First-principles data

| formula | symmetry | case | method | remark | result |
|---|---|---|---|---|---|
| amorphous SiO2 surface model (OH coverage = 4.1 nm⁻²) | - | band of the Si-O stretch of OH bonded to Si (mixed with the motion of the slab's own bonds; Si-O stretch of O bonded to Mo and Si; the lower in wavenumber of 2 such; 5 modes per cell) at the reacting site after the step O-H* + O-MoCl4* → (O)2MoCl3* + HCl (earlier: MoCl5 binds at O-H and loses Cl as HCl), 1.5 nm² cell | rev-vdW-DF2 | such values missed their lab check in r2SCAN+rVV10; one small patch, and a learned potential made the glass; another conformer than in r2SCAN+rVV10; the product may have lower forms | harmonic wavenumber (intensity-weighted mean) 947 cm-1 |
| Al(111) (clean) | - | band of the Al-F stretch of F bonded to Al and Mo (the lower in wavenumber of 2 such; 3 modes per cell) at the reacting site after the step MoF6 → MoF5* + F*, 1.1 nm² cell | r²SCAN+rVV10 | such values missed their lab check in r2SCAN+rVV10; the product may have lower forms | harmonic wavenumber (intensity-weighted mean) 510 cm-1 |
| α-gallium nitride | - | pair made of a Ga-site vacancy and a B atom occupying a Ga lattice site (VGa–BGa), charge -1, C1 symmetry, local vibrational mode: the highest of 6 found about its light atoms | HSE06 at r²SCAN's lattice | - | harmonic wavenumber 827 cm-1 |
| Rh(111) (clean) | - | band of the antisymmetric Hf-Cl stretch of Cl bonded to Hf and Rh (one mode per cell) at the reacting site after the step HfCl4 → HfCl3* + Cl*, 1.0 nm² cell | rev-vdW-DF2 | such values missed their lab check in r2SCAN+rVV10; the product may have lower forms | harmonic wavenumber 314 cm-1 |
| C | Fd-3m | Ge on C's site next to interstitial C, charge -1, Cs symmetry, local vibrational mode: the 3rd highest of 5 found about its light atoms, mostly of atoms other than the defect's C | HSE06 at r²SCAN's lattice | the defect has a further local mode, which wasn't calculated | harmonic wavenumber 1476 cm-1 |
| monoclinic gallium oxide | - | pair made of a Si atom occupying a Ga lattice site and a Li atom occupying a Ga lattice site (SiGa–LiGa), charge -1, at a 4-fold site of Ga and a 6-fold site of Ga, C1 symmetry, local vibrational mode: the 4th highest of 4, mostly of atoms other than the defect's Si | r2SCAN meta-GGA | its lab check passed, but had no case like this; may lie within the host's longitudinal optical band | harmonic wavenumber 826 cm-1; harmonic wavenumber (³⁰Si in place of ²⁸Si at the defect's Si) 823 cm-1 |
| AlN(0001), with NH2 on three in four of the top Al atoms and NH3 on the rest | - | band of the wag of NH2 bonded to Al (mixed with the torsion of NH3 bonded to Al; torsion of NH2 bonded to Al; the 4th highest in wavenumber of 4 such; 2 modes per cell), 1.0 nm² cell | DFT (PBEsol) | the slab has an unscreened polarization field | harmonic wavenumber (intensity-weighted mean) 565 cm-1 |
| Ir(111) (clean) | - | band of the antisymmetric C-H stretch of CH2 bonded to C and Zn (mixed with the antisymmetric C-H stretch of CH3 bonded to C; one mode per cell) at the reacting site before the step ZnEt* → Zn* + Et* (earlier: ZnEt2 dissociates at its bond to Et), 1.0 nm² cell | r²SCAN+rVV10 | such values missed their lab check in r2SCAN+rVV10; noisy force constants | harmonic wavenumber 3078 cm-1; anharmonic wavenumber (Morse estimate) 2946 cm-1; harmonic wavenumber with D in place of H 2279 cm-1 |